Q: What does r2SCAN give for Ca2Rh2Al (Immm)?
A: The 300 K resistivity of 8-nm-wide square nanowires from r2SCAN, corrected for spin-orbit interaction where applicable is 17.0 μΩ-cm, the r2SCAN Drude scattering time τ of electrons at 300 K, including any SOC correction is 16.4 fs, the phonon-limited resistivity at 77 K from the Ziman formula (r2SCAN, including any spin-orbit correction) is 2.24 μΩ-cm, the r²SCAN intraband plasma frequency with spin-orbit coupling correction, if any is 4.86 eV, the temperature coefficient of the phonon-limited resistivity at 300 K (r2SCAN, with any spin-orbit correction) is 0.357 % per K and the resistivity anisotropy ρ_max/ρ_min (r2SCAN, with any spin-orbit correction) is 2.67.

Q: What does r2SCAN give for Er5Ni2Sb (I4/mcm) (non-spin-polarized)?
A: The atomic volume is 23.2 Å³/atom.

Task: estimate the HSE06 result for BaYSi4N7 (P63mc).
Answer: ΔHf -1.35 eV atom⁻¹

Q: What does r2SCAN give for Ta4Al3 (P6/mmm)?
A: The magnetization M is 0.00 μB per atom.

Task: estimate the perturbation theory (r²SCAN) result for cerussite (PbCO3) (Pnma).
Answer: ε∞ used in AMSET 3.9

Task: estimate the Boltzmann equation in r²SCAN+U, with Rh's mass set to 52 result for BeRh2O4 (Pnma) (temperature: 300, mass of: Rh, mass: 52.0).
Answer: κC/(κP + κC) at T = 300 K (phonon BTE, r2SCAN+U, mass substitution on one element) 0.52 %, 4ph share of the total scattering rate of heat-carrying phonons at 300 K (r2SCAN+U phonon BTE, mass substitution on one element) 1.6 %, mean free path above which phonons carry half of the heat at 300 K (Boltzmann transport equation, r²SCAN+U, altered mass for one element) 148.3 nm, a-axis lattice thermal conductivity at 300 K (BTE, r2SCAN+U, atomic mass of one element modified) 68.72 W m-1 K-1, lattice thermal conductivity along the b axis at 300 K (BTE, r2SCAN+U) with the atomic mass of one element modified 80.98 W m-1 K-1 and phonon thermal conductivity in the c direction at 300 K from the BTE with r2SCAN+U force constants and an artificial mass for one element 75.16 W m-1 K-1

Q: What does r²SCAN+rVV10 give for Na3HgBi (R3m)?
A: The atomic volume is 26.2 Å³/atom.

Task: estimate the strained cells' levels (r²SCAN, without spin-orbit coupling) result for In2S3 (R-3c).
Answer: hole deformation potential Ξh 0.7 eV

Task: estimate the HSE06 result for Ca2AgO3 (C2/m).
Answer: theoretical E_gap 1.39 eV

Task: estimate the r2SCAN result for the (102) surface of NiCuAl (P4mm) (no spin).
Answer: specific surface energy 1.88 J/m2

Q: What does r2SCAN give for Ba2SrSeO6 (Fm-3m)?
A: The atomic volume is 14.7 Å³/atom.

Q: What does an optimally tuned hybrid (PBE-based, with a spin-orbit correction) give for BaMgF4 (Cmc21)?
A: The theoretical smallest vertical gap minus fundamental gap at the optimally tuned hybrid level is 0.00 eV.

Q: What does r2SCAN give for Nb4CN3 (R-3m)?
A: The shear modulus is 148 GPa and the Young's modulus is 379 GPa.

Q: What does r²SCAN, for the best-conducting or the mean polarisation give for CaCuIn2 (Cmcm) (remark: above a zero of ε1 at 1.25 eV that is too damped to count)?
A: The lowest plasmon energy ħω_p (highest-conductivity or averaged polarization) is 11.79 eV.

Q: What does r2SCAN give for Ni2PdSe2 (I4/mmm)?
A: The density is 8.10 g/cm³, the energy above the convex hull of competing phases is 19 meV per atom, the atomisation energy per atom is 3.98 eV atom⁻¹ and the total DOS at the Fermi energy is 0.57 per eV per atom.

Task: estimate the Boltzmann equation in r²SCAN+rVV10 result for In4As3P (P-43m).
Answer: wave-like tunneling fraction of the lattice thermal conductivity at 300 K from the Boltzmann transport equation with r2SCAN 0.68 %, lattice thermal conductivity anisotropy ratio κ_max/κ_min at 300 K (BTE, r2SCAN) 1.00, r2SCAN BTE phonon thermal conductivity κph in the direction of poorest heat conduction at 300 K 29.28 W m-1 K-1, mean relative spectral width of the phonon modes at 300 K from Boltzmann transport theory at the r²SCAN level 0.91 % and average lattice thermal conductivity at 300 K (r2SCAN+rVV10) 29.28 W m-1 K-1

Q: What does r²SCAN+rVV10 give for HfMoP (P-62m)?
A: The bulk modulus B is 220 GPa.

Task: estimate the HSE06 result for PbNiF6 (R-3).
Answer: theoretical minimum direct energy gap 2.93 eV and theoretical band gap with SOC 2.93 eV

Q: What does r2SCAN give for Pm2Au5 (Ibam)?
A: The atomic volume is 21.9 Å³/atom.

Q: What does r²SCAN+rVV10 give for a (011)-oriented surface of C6O2N4F6 (P21/c)?
A: The specific surface energy is 0.13 J/m2.

Task: estimate the Ziman's formula (on r²SCAN's electron-phonon coupling, with PBEsol's spin-orbit correction) result for Y3IrO (Cmcm).
Answer: temperature coefficient of the phonon-limited resistivity at 300 K (r2SCAN, with any spin-orbit correction) 0.354 % per K

Task: estimate the r2SCAN result for Y3IrGa3 (C2/m).
Answer: shear modulus 47 GPa and Young's modulus 120 GPa

Task: estimate the r²SCAN+rVV10 result for MgPdBi2 (P4/nmm).
Answer: magnetization M 0.00 μB per atom

Task: estimate the r²SCAN+rVV10 result for Sb4AsTe7 (P-3m1).
Answer: density 6.40 g/cm³, energy above the convex hull of competing phases 47 meV per atom, atomisation energy per atom 2.71 eV atom⁻¹ and total DOS at the Fermi energy 0.41 per eV per atom

Q: What does r2SCAN give for the (12-38) surface of Sc4ZnAl3 (R-3m)?
A: The electron work function is 3.59 eV.

Task: estimate the derived from Berry phases for the Born charges (r²SCAN+U) result for double perovskite Ba2NiMoO6.
Answer: maximum principal value of the molybdenum Born effective charge tensor 7.30 e

Q: What does r2SCAN give for CdAs2 (I4122)?
A: The density is 5.71 g/cm³, the energy above the convex hull of competing phases is -31 meV per atom and the atomisation energy per atom is 2.42 eV atom⁻¹.
As measured, it has a density of 5.8 g/cm³ (tetragonal).

Q: What does r2SCAN give for a (331)-oriented surface of Au?
A: The specific surface energy is 1.00 J/m2.
In experiments on Au (fcc, Fm-3m), the mean surface energy is 1.4 J/m² (solid surface tension).

Task: estimate the r²SCAN+rVV10 result for Cu2CdGeTe4 (I-42m) (temperature: 300).
Answer: lattice thermal conductivity along the most conductive direction at 300 K (BTE, r2SCAN) 5.53 W m-1 K-1, average LTC at 300 K excluding isotope scattering, from r2SCAN Boltzmann transport calculations 5.21 W m-1 K-1, four-phonon scattering fraction for heat-carrying modes at 300 K from the Boltzmann transport equation with r2SCAN 17.5 %, phonon mean free path at 50% cumulative lattice thermal conductivity at 300 K (BTE, r2SCAN) 99.0 nm, phononic thermal conductivity κph parallel to the crystallographic a axis at 300 K from the BTE at the r2SCAN level 5.53 W m-1 K-1 and κph(300 K) parallel to b from the Peierls–Boltzmann equation at the r²SCAN level 5.53 W m-1 K-1

Q: What does r2SCAN give for a (100)-oriented surface of CaHg5In2 (I4/mmm)?
A: The electron work function is 3.82 eV.

Task: estimate the PBEsol result for beta-Sr2SiO4 (P21/c) (temperature: 300).
Answer: c-axis lattice thermal conductivity at 300 K (BTE, PBEsol) 1.49 W m-1 K-1

Q: What does an index that was given by hand give for CuV2O6 (P-1) (gap: HSE06, wavelength: 193, period: 100, width: 30, height: 150) (remark: with an index that was given by hand)?
A: The extinction ratio of the wire grid at 193 nm is 31.0 dB, the TM transmittance of the wire-grid polarizer at 193 nm is 27 %, the real part of the film's complex refractive index at 193 nm is 2.13 and the k_film(193 nm) is 1.53.